Calculated properties

Calculations on Ba3SrSn2S8 in C2 with PBEsol yield a static dielectric constant ε0 of 11.2. With r²SCAN, we obtain for Cs1 F6 Hg1 Y1 in P312 (uniaxial strain ε = +2% along [0001]) a static dielectric constant ε0 of 6.9. Calculations on Ge1 O4 Sr2 in Ama2 ((010) biaxial strain, ε = -3%) with PBEsol yield a static dielectric constant ε0 of 11.9. Calculations on Br3 Cl1 Cu2 K1 Tl1 in P1 with PBEsol yield a static dielectric constant ε0 of 10.1.